Task: estimate the PBEsol result for a sheet of HfRe2S3Se3 (remark: doubtful: the cell and its end members may not have kept one structure).
Answer: alloy formation energy referenced to the corresponding HfSSe and ReSSe sheets -219.8 meV/atom